DFT results

Task: estimate the r²SCAN result for Cd5TiY3Si6 (space group #157) (remark: doubtful: it includes the strain energy of another functional's geometry).
Answer: E_mix (ref. YTi2Si2 and YCd2Si2, both P-3m1) -26.63 meV atom⁻¹